Calculated properties

DFT-r2SCAN predicts that EuO4Se in Cmcm, #63 has a volume of 16.2 Å³/atom.
DFT-r2SCAN gives SiY2Zn16 in R3m, #160 a volume of 15.5 Å³/atom.
DFT-r2SCAN gives RbKHgO2 in I4mm a volume of 22.9 Å³/atom.
DFT-r2SCAN predicts that MnMoP2 in P6_3/mmc, #194 has a volume of 13.9 Å³/atom.
DFT-r2SCAN predicts that AlFe3 in Immm, #71 has a volume of 12.2 Å³/atom.
r2SCAN+rVV10 predicts that Ba4Bi2As in C2/m has a volume of 40.6 Å³/atom.
DFT-r2SCAN predicts that Rb3PaO4 in P2/c has a volume of 20.5 Å³/atom.
DFT-r2SCAN predicts that Pd8RhZn2 in C2/m, #12 has a volume of 14.5 Å³/atom.
DFT-r2SCAN predicts that Hf4AuAlC2 in P-6m2 has a volume of 16.4 Å³/atom.
r2SCAN+rVV10 gives Ag2Br8Sr3 in C2/m, #12 a volume of 33.3 Å³/atom.
r2SCAN+rVV10 gives C18H8Ag3N3O3 in C2/c a volume of 12.1 Å³/atom.
DFT-r2SCAN predicts that AuC2SbTi4 in P-6m2, #187 has a volume of 14.4 Å³/atom.
r2SCAN+U gives Cr5NiO9 in P-3, #147 a volume of 9.7 Å³/atom.
r2SCAN+rVV10 gives Ni2P2Se3S3 in P1 a volume of 20.1 Å³/atom.
DFT-r2SCAN gives Ga6RhY in P4/mmm, #123 a volume of 18.0 Å³/atom.
DFT-r2SCAN gives NbTiZn4 in Pmmm, #47 a volume of 15.1 Å³/atom.
DFT-r2SCAN predicts that GaGe2Pt7 in I4/mmm, #139 has a volume of 15.9 Å³/atom.
DFT-r2SCAN predicts that AlPdRhTi in I-4m2, #119 has a volume of 14.4 Å³/atom.
DFT-r2SCAN predicts that Ag5LaSc4 in P4/mmm, #123 has a volume of 21.2 Å³/atom.
DFT-r2SCAN predicts that IrLa2PdZn in P4/nmm, #129 has a volume of 24.0 Å³/atom.
r2SCAN+U+rVV10 predicts that ordered TiBr1.5Cl1.5 in Pm, #6 has a volume of 26.9 Å³/atom.
DFT-r2SCAN gives La2NPd in Cmcm, #63 a volume of 21.9 Å³/atom.
DFT-r2SCAN gives ZnAlAsS in R3m a volume of 21.3 Å³/atom.
r2SCAN+rVV10 gives Cs3HoEr2Te6 in C2/m a volume of 38.2 Å³/atom.